compound & symmetry & case & functional & remark & result \\
\hline
zinc-blende indium mononitride & - & (110) surface plane, t$_{film}$ = 8.8 Å & PBEsol & - & ionization energy 5.27 eV \\
NiPtPdAu & Cm, #8 & - & PBE & doubtful: the average over energy may be far from the value at the Fermi level itself, and can even change the other way & density of states within about 0.4 eV of the Fermi level 1.282 states/eV per atom; spin polarisation near the Fermi level -46.08 % \\